Calculated properties

At the PBE level, W4Ge3Si5 [Cm] shows a density of states within about 0.4 eV of the Fermi level of 0.177 states/eV per atom.
According to PBEsol, HfZr2TiO8 [Amm2] has a density of 6.939 g/cm³, a mean distance to the nearest neighbour of 2.005 Å, a lattice constant a of 3.530 Å, a lattice constant b of 7.049 Å, a lattice constant c of 10.32 Å and a mean distance from Zr to its 4 nearest neighbours of 2.041 Å.